At the RPBE level, the (010) orthorhombic potassium platinum sulfide K$_{2}$PtS$_{2}$ surface (space group Immm) (thickness t = 13.7 Å) shows an EA of 3.25 eV.

According to PBE+SOC, a (110) thin film of intermetallic ScRu (~9 Å thick, outermost Sc replaced by Zr) (remark: doubtful: the average over energy may be far from the value at the Fermi level itself, and can even change the other way) has an electronic density of states near the Fermi level (within about 0.2 eV) of 0.995 states/eV per atom.

At the PBE level, the (100) tetragonal Sb$_{2}$POCl surface (space group P4/nmm) (thickness t = 3.9 Å) shows an EA of 4.14 eV.

According to PBEsol, trigonal ordered Sn$_{0.5}$Ge$_{0.25}$Si$_{0.25}$ (space group P3m1) has a shear sound speed (polycrystalline) of 2.067 km/s and an elastic-constant Debye temperature T$_{D}$ of 228.1 K.

According to PBE, the (110) tetragonal ZrHfCN surface (space group P4/mmm) (thickness t = 4.6 Å) has an E$_{surf}$ of 1.61 J/m².

At the optB88-vdW level, monoclinic ZrHfBr$_{4}$Cl$_{4}$ (space group P2) (remark: doubtful) shows a hole effective mass (harmonic mean over directions) of 1.510 m0.

At the PET-OMAD-S (machine-learned potential) level, the (11$\bar{2}$0) rhombohedral tantalum niobium hafnium carbide TaNb$_{2}$HfC$_{3}$ surface (space group R3m) (thickness t = 6.3 Å) shows an E$_{surf}$ of 3.13 J/m².

At the MACE-MPA-0 (machine-learned potential) level, rhombohedral sodium palladium oxide NaPd$_{2}$O$_{3}$ (space group R$\bar{3}$m) shows a bulk modulus B of 50 GPa.

At the PBEsol level, the (100) orthorhombic PbGeSSe surface (space group Pmn2$_{1}$) (thickness t = 4.0 Å) shows an ionization potential (IP) of 4.76 eV.

At the LDA level, a neutral silicon-on-tantalum antisite defect (SiTa) in orthorhombic titanium tantalum silicide TiTaSi$_{4}$ (space group F222) (48-atom simulation cell) shows an electronic density of states near the Fermi level (within about 0.4 eV) of 0.349 states/eV per atom.

At the LDA level, rhombohedral FePSe$_{3}$ (space group R$\bar{3}$) (remark: doubtful: it includes the strain energy of another functional's geometry) shows an E$_{form}$ of -0.21 eV atom⁻¹.

According to PBEsol, trigonal AlIn$_{2}$PSb$_{2}$ (space group P3m1) has a bulk modulus B of 51 GPa.

According to LDA, Ga substituting for Ge (next to 1 Ge and 3 Si) in SnGe2Si5 (space group P3m1) (1 in 8) (remark: doubtful: it includes the strain energy of another functional's geometry) has an energy of substitution of -0.04 eV.

At the PBE level, the (10$\bar{1}$0) trigonal manganese platinum telluride MnPtTe$_{2}$ surface (space group P$\bar{3}$m1) (thickness t = 14.8 Å) shows an average nearest-neighbor distance of 2.771 Å, a height difference between the highest and lowest nuclei in the film of 13.78 Å and a closest atom–atom distance of 2.708 Å.

At the r2SCAN level, nickel-site gold (AuNi) (site 2 of 3) in monoclinic platinum nickel silicide PtNi$_{3}$Si$_{4}$ (space group Pm) (with 8.33% gold) shows an a of 5.265 Å, a unit-cell parameter b of 3.443 Å, a length of lattice vector c of 5.749 Å, an average distance from the impurity site to the 10 nearest atoms of 2.644 Å and a change in cell volume per atom of 2.353 %.

According to PBE, the (11$\bar{2}$0) rhombohedral ZnSiSb$_{2}$ surface (space group R3m) (thickness t = 8.6 Å) has an average nearest-neighbor distance of 2.579 Å, a height difference between the highest and lowest nuclei in the film of 7.606 Å and a closest atom–atom distance of 2.499 Å.